First-principles data

| Crystal | Space group | Theory | Theoretical lowest direct bandgap [eV] |
|---|---|---|---|
| Zr₂CaSrO₆ | Pmc2₁ | hybrid DFT (HSE06) | 5.553 |